DFT results

compound  case  method  remark  core-level C 1s binding-energy shift (relative to C bonded to H, C and 2 Co in gaseous CCTBA) [eV]  final-state (screening) part of the C 1s shift (relative to C bonded to H, C and 2 Co in gaseous CCTBA) [eV]
hydroxylated monoclinic HfO2(-111), with 2.3 terminal OH and 2.3 bridging OH per nm²  C atom (bonded to H, C and 2 Co) of intact adsorbed dicobalt hexacarbonyl tert-butylacetylene, coverage 0.76 per nm²  r2SCAN ΔSCF on r2SCAN+rVV10 geometries  not checked against measurements; less sure, as electrons probably drifted into a level that the hole pulls down  -0.21  -0.90